We ran DFT-r2SCAN on Au$_{2}$CuHg$_{2}$ (space group #139) and found that its formation enthalpy is 0.04 eV/atom.
When the (10-10) surface of Ti2Cd2B3 (space group P-3m1) is calculated with PET-MAD, on structures that it relaxed and DFT didn't (remark: on (10−10), next to Ti), the energy barrier for H$_{2}$(ads) dissociation from a machine learning force field (MLFF), with structures optimised by the same model is 0.27 eV, the H$_{2}$ dissociation TS energy from a machine-learning potential on structures it optimized is -0.33 eV and the dissociative adsorption energy of H$_{2}$ with fragments on neighboring sites, relaxed and evaluated with a machine-learned potential is -1.87 eV.
We ran DFT-PBEsol on Ti7C6Te (space group P63/mmc) and found that its ρ is 5.68 g/cm³, its energy relative to the most stable decomposition products is 50 meV atom⁻¹ and its electronic density of states at the Fermi level N(E$_{F}$) is 0.31 per eV per atom.
When a (0001) slab of As$_{4}$Ni$_{5}$Te$_{2}$ (space group #164) is calculated with DFT-r2SCAN (remark: on (0001), next to Te), the energy barrier for dissociating gaseous H$_{2}$S on the surface (r²SCAN) is 1.85 eV, the r2SCAN TS energy for H$_{2}$S dissociation relative to the gas-phase molecule and clean surface is 1.85 eV and the E$_{FS}$(H$_{2}$S dissociation, adjacent fragments, r²SCAN) is 1.64 eV.
We ran DFT-r2SCAN on ThCo5 (space group P6/mmm) and found that its √⟨v_F²⟩ is 2.80 10⁵ m/s, its intraband plasma frequency for a-axis polarisation is 3.14 eV, its plasma frequency along the b axis is 3.14 eV and its plasma frequency for light polarized along c is 3.94 eV.
We ran DFT-r2SCAN on Ge$_{2}$Ru$_{2}$Sm (space group #139) and found that its ρ is 9.20 g/cm³ and its electronic density of states at the Fermi level N(E$_{F}$) is 0.426 per eV per atom.
We ran r2SCAN+U on F$_{4}$MnZn (space group #14) and found that its formation enthalpy is -2.75 eV/atom.
When the (010) surface of montroydite (HgO) (space group Pnma) is calculated with r2SCAN+rVV10, the ionisation energy is 5.86 eV.
We ran DFT-r2SCAN on the (101) surface of AlF3 (space group P4/nmm) and found that its surface energy γ is 1.06 J/m^2.
We ran the study of doping limits (r2SCAN+rVV10, against HSE06's band edges) on CdZnSn2N4 (space group Pc) and found that its p-type doping limit above the VBM is 1.42 eV and its n-type doping limit below the conduction band minimum is -1.59 eV.
When the (011) surface of Ca2ZnAl (space group Pmc21) is calculated with DFT-r2SCAN, the r2SCAN E$_{ads}$(NH$_{3}$, molecular) is -0.87 eV.
We ran DFT-HSE06 on Na$_{3}$AgMg$_{4}$(PO$_{4}$)$_{4}$·4H$_{2}$O (space group #1) and found that its calculated electronic band gap is 5.06 eV.